DFT results

Tb₆Ni₂Pb in Immm, point defect Hᵢ by r2SCAN (remark: 4f moments left out) → binding energy of one added H atom 0.79 eV, volume that one added H atom takes up -0.8 Å³, change of the cell's net moment with one H atom added 0.00 μB
Li₂TeO₄ in P1̄ by r2SCAN → density 4.51 g/cm³, cohesive energy 4.07 eV/atom; vs lab value: Li2TeO4 (tetragonal, distorted inverse spinel, P4122): density = 4.48 g/cm³ (measured density)
ThOTe in P4/nmm by r2SCAN+rVV10 → density 9.58 g/cm³, energy above competing phases -97 meV/atom, cohesive energy 6.84 eV/atom; vs lab value: density = 9.72 g/cm³ (PbFCl type, X-ray density, X-ray diffraction)
VO₂(R) by HSE06 → calculated band gap 0.13 eV; vs lab value: VO2 (monoclinic M1, P21/c): optical gap = 0.6 eV (insulating phase)
Na–O complex in 25-nm-thick Al₉Ga₁₅In₁₂N₃₆ by VASP (HSE06 on PBE+U geometries) → level above the valence edge 0.9547 eV, barrier to electron capture 0.466 eV, log10 of the SRH lifetime -4.23 s
CuInSe2, doped with 10^18 cm⁻³ Li, grown at 600 °C with anion share 1 and copper share 0.76 by HSE with 33% exact exchange → acceptor level 0.0386 eV, supersaturation -0.658 eV
layer of silicon 20 nm thick, doped with 4×10²⁰ cm⁻³ arsenic on a substrate with 1×10¹⁸ cm⁻³ indium and held at 1150 °C for 0.12 s with the interstitial concentration scaled by a factor of 3 by r2SCAN solubility by mass action in a pair-diffusion simulation → active dopant at the surface 16.5 10¹⁹ cm⁻³
hexagonal boron nitride with substitutional carbon at B(-1,-1), B(0,0), B(1,1), N(-1,-1), N(-2,-2) and N(0,0), oxygen at N(-1,0) and beryllium at B(1,0) under an applied strain of (+1.8%, +1.8%) by our DFT code (HSE06) → zero-phonon line 2.689 eV, Huang-Rhys factor S 1.31, radiative lifetime 3.17 ns, triplet above the ground state 2.41 eV